First-principles data

Sn2GeC [P3m1]; MS2 (remark: doubtful); D(E) averaged from about 0.2 eV below to about 0.2 eV above E_F: 0.200 states/eV per atom
FeTiLa2O6 [P4/mmm]; DFT (PBEsol); total magnetic moment per atom: 0.3 μB per atom
SnZrHfSe6 [P3m1]; PET-OMat-S+D3(BJ) (machine-learned potential); Voigt–Reuss–Hill shear modulus: 24.25 GPa; Young's modulus (Voigt–Reuss–Hill average): 60.11 GPa; elastic tensor component C11: 110.9 GPa; elastic tensor component C12: 28.90 GPa; elastic tensor component C13: 11.91 GPa; elastic tensor component C33: 50.36 GPa
Ti4Hf3N7 [Immm], +3.6% [100]/[010] shear strain; DFT (PBE); D(E) averaged from about 0.4 eV below to about 0.4 eV above E_F: 0.389 states/eV per atom; E_strain: 6.265 meV atom⁻¹; shear stress τ: 5.246 GPa
MoTiC [P3m1], -0.5% [0001] uniaxial strain; DFT (PBEsol); D(E) averaged from about 0.2 eV below to about 0.2 eV above E_F: 0.651 states/eV per atom; average v_F: 2.132 10⁵ m/s; E_strain: 0.435 meV atom⁻¹; axial stress under uniaxial loading (tensile positive): -1.817 GPa
SnTiPb2O6 [Pmm2], +5.4% [010]/[001] shear strain; DFT (PBEsol) (remark: doubtful); harmonic mean of the directional hole effective masses: 0.671 m_e
Ca2SrF6 [I4/mmm], -1% biaxial strain parallel to (001); r2SCAN+D3(BJ); wavenumber of the lowest-lying optical phonon at the Brillouin zone centre (negative if imaginary): 109.3 cm^-1; mean high-frequency relative permittivity: 2.200; isotropically averaged refractive index n(λ → ∞): 1.483; birefringence (n_e − n_o): 0.007
MnSe2O6 [P2_1/c], +1.5% [001] uniaxial strain; r2SCAN meta-GGA; longest Se–neighbour distance in the first coordination sphere: 1.739 Å; mean transverse normal strain: -0.495 %
VHfSe2Te2, isolated sheet; DFT (PBE); D(E) averaged from about 0.2 eV below to about 0.2 eV above E_F: 0.510 states/eV per atom; spin polarization around the Fermi energy: 69.61 %; largest local magnetic moment (spin contribution): 1.416 Bohr magnetons
MoFe2Al [Fm-3m]; DFT (PBE); D(E) averaged from about 0.2 eV below to about 0.2 eV above E_F: 0.858 states/eV per atom; average v_F: 1.940 10⁵ m/s; spin polarization around the Fermi energy: 81.81 %; largest local magnetic moment (spin contribution): 0.441 Bohr magnetons
HfTiCN [R3m]; revTPSS; volume per atom: 11 A^3/atom
AgAs3 [Pm-3m]; PBE+D3; volume per atom: 19 A^3/atom
Cd2WC2 [Imm2]; DFT (PBE) (remark: doubtful: it includes the strain energy of another functional's geometry); E_form: 1.0 eV per atom
Cd2MgS3 [P6_3mc], +1% biaxial strain parallel to (10-10); PET-MAD-S 1.6 (machine-learned potential); volume per atom: 25 A^3/atom
PbSi3 [Fmm2]; PET-MAD-S 1.6 (machine-learned potential); volume per atom: 26 A^3/atom
Cd2SiMoO7 [Cm]; DFT (PBEsol) (remark: doubtful); CBM effective mass: 3.68 m_e
TiHfSSe3 [P3m1]; PBE+D3(BJ); wavenumber of the lowest-lying optical phonon at the Brillouin zone centre (negative if imaginary): 32.55 cm^-1
CdMg2O3 [C2/m], +1.5% biaxial strain in (100), no Poisson relaxation; DFT-LDA; calculated band gap E_g: 1.9 eV
SiSn [Pmma], +0.75% biaxial strain parallel to (001); DFT (PBE); longest Sn–neighbour distance in the first coordination sphere: 2.801 Å; lattice strain perpendicular to the (001) planes: -0.630 %
GaInNAs [R3m]; SevenNet-l3i5 (machine-learned potential); E_form: -0.1 eV per atom
VTiO4 [I4_1md]; DFT (PBEsol); volume per atom: 10 A^3/atom
AuCu3-type Sn3Y [Pm-3m]; DFT (PBEsol); average v_F: 7.239 10⁵ m/s; Voigt–Reuss–Hill shear modulus: 21.62 GPa; Young's modulus (Voigt–Reuss–Hill average): 58.46 GPa; elastic tensor component C11: 81.19 GPa; elastic tensor component C12: 58.35 GPa; elastic tensor component C44: 33.09 GPa
InCuAgAu3 [P-6m2], under 2.5 GPa; PET-OMat-S (machine-learned potential); volume per atom: 17 A^3/atom
BeMg2O3 [Imm2]; DFT (PBE) (remark: doubtful); harmonic mean of the directional hole effective masses: 1.043 m_e